Simulation summary

| crystal | symmetry | functional | magnetic moment [μB per atom] |
|---|---|---|---|
| ScOI (scandium oxyiodide) | C2/m, #12 | r2SCAN+D4 | 0.00 |